monoclinic ScNbMo2 in P2/m by DFT-PBEsol → lowest ω_opt(Γ) (< 0 if imaginary) 130.8 cm-1
Ta3NbC4 in Pm-3m by SevenNet-l3i5 (machine-learned potential) → lowest ω_opt(Γ) (< 0 if imaginary) 103.5 cm-1
monoclinic Hf3Ge3N8 in C2 by PET-MAD-S 1.6 (machine-learned potential) → lowest ω_opt(Γ) (< 0 if imaginary) 58.21 cm-1
tetragonal Al2AsSb in P-4m2, +1% uniaxial strain along [110] by DFT-PBE → lowest ω_opt(Γ) (< 0 if imaginary) 80.83 cm-1
trigonal Cd2HgS2Se in P3m1 by DFT-PBE → lowest ω_opt(Γ) (< 0 if imaginary) 27.61 cm-1
Cd2Zn2Se2TeS in P3m1, on the lattice of Hg2Zn2Se2TeS by PET-MAD-S 1.6 (machine-learned potential) → lowest ω_opt(Γ) (< 0 if imaginary) 29.53 cm-1
orthorhombic CdSnZnO3 in Pmm2 by MACE-MPA-0 (machine-learned potential) → lowest ω_opt(Γ) (< 0 if imaginary) 24.48 cm-1
MgZnO2 in R-3m, -0.8% biaxial strain in the (0001) plane by DFT-PBE → lowest ω_opt(Γ) (< 0 if imaginary) 154.8 cm-1, ⟨ε∞⟩ 4.036, long-wavelength refractive index n∞ averaged over polarisation directions 2.009, refractive index difference ne − no -0.007
tetragonal MgHgSe2 in P-4m2 by DFT (LDA) → lowest ω_opt(Γ) (< 0 if imaginary) 35.85 cm-1
MgCd2Zn2O5 in C2/m by MACE-MPA-0 (machine-learned potential) → lowest ω_opt(Γ) (< 0 if imaginary) 30.57 cm-1
anatase TiO2 in I41/amd, -2% uniaxial strain along [001] by revPBE → lowest ω_opt(Γ) (< 0 if imaginary) 70.84 cm-1
Na2TaNbO6 in R-3 by SevenNet-0 (machine-learned potential) → lowest ω_opt(Γ) (< 0 if imaginary) -122.5 cm-1
ZrNCl, two-dimensional structure by DFT-PBEsol → lowest ω_opt(Γ) (< 0 if imaginary) 68.89 cm-1
SnTe, sheet by DFT-PBEsol → lowest ω_opt(Γ) (< 0 if imaginary) 32.05 cm-1
rhombohedral PbSi4C5 in R3m, -3.6% biaxial strain in the (0001) plane by GFN1-xTB (tight binding) → lowest ω_opt(Γ) (< 0 if imaginary) 79.38 cm-1
SnSc2Te4, two-dimensional structure by DFT-PBEsol → lowest ω_opt(Γ) (< 0 if imaginary) 38.15 cm-1
tetragonal MoNi in P4/mmm, +1.6% biaxial strain in the (001) plane, other dimensions held by MACE-MPA-0 (machine-learned potential) → lowest ω_opt(Γ) (< 0 if imaginary) 90.00 cm-1
2H-WSSe, +4.5% shear strain between [1-100] and [11-20] by PET-MAD-S 1.6+D3(BJ) (machine-learned potential) → lowest ω_opt(Γ) (< 0 if imaginary) 15.43 cm-1
tetragonal Zn4GeSiO8 in I-4 by DFT-r2SCAN → lowest ω_opt(Γ) (< 0 if imaginary) 95.50 cm-1
rhombohedral In3AlO6 in R3 by DFT-PBE → lowest ω_opt(Γ) (< 0 if imaginary) 127.5 cm-1, ⟨ε∞⟩ 4.663, long-wavelength refractive index n∞ averaged over polarisation directions 2.159
trigonal HfTe2 in P-3m1, +2% biaxial strain in the (0001) plane, other dimensions held by rev-vdW-DF2 → lowest ω_opt(Γ) (< 0 if imaginary) 91.55 cm-1
SiGe in R-3m by PET-MAD-S 1.6 (machine-learned potential) → lowest ω_opt(Γ) (< 0 if imaginary) 91.00 cm-1
trigonal Hg2SSe in P3m1 by DFT-r2SCAN → lowest ω_opt(Γ) (< 0 if imaginary) 19.09 cm-1
La2BiAl3O9 in P-3m1 by MACE-MPA-0 (machine-learned potential) → lowest ω_opt(Γ) (< 0 if imaginary) -143.2 cm-1